DFT results

We ran DFT-HSE06 on vanadium incorporated on the Zr sublattice in a sheet of Hf2ZrS4Se2 (1 in every 4 substituted) and found that its total spin moment per cell is 1 μ_B and its maximum local spin moment is 1.088 μ_B.

When Sr2AgAl (100) (P21/m, no. 11) (11.9-Å-thick slab) is calculated with DFT (LDA), the WF is 2.1 eV.

We ran DFT-HSE06 on SrMg2In9 (P4/mmm, no. 123) and found that its electronic DOS in a window of about ±0.4 eV centered on the Fermi energy is 0.398 states/eV per atom.

When InSnSb (P63mc, no. 186) is calculated with DFT-HSE06 (remark: doubtful: it includes the strain energy of another functional's geometry), the ΔH_f is 0.0 eV/atom.

When P substituting for Ga in hexagonal YGaO3 (P63cm) (1 in 6) is calculated with DFT-HSE06, the substitution energy is 1.9 eV.

When the neutral Se self-interstitial in Ag2SnSe3 (Cm, no. 8) (36-atom supercell, elemental reference states) is calculated with DFT-r2SCAN, the ΔE_f is 0.8 eV.

We ran DFT-r2SCAN on Si incorporated on the Al sublattice in ZnCrAlS4 (Imma, no. 74) (1 in every 4 substituted) and found that its lattice parameter along the a axis is 7.065 Å, its b lattice parameter is 7.055 Å, its unit-cell parameter c is 9.989 Å, its mean dopant-site bond length (CN = 6) is 2.382 Å and its relative variation of the volume per atom is -0.615 %.

When PtNi6 (R-3, no. 148) is calculated with PBEsol+DMFT, the largest local d moment surviving at long times in the paramagnet is 0.331 μ_B, the largest instantaneous d-electron local moment is 1.048 μ_B and the quasiparticle mass enhancement 1/Z is 2.156.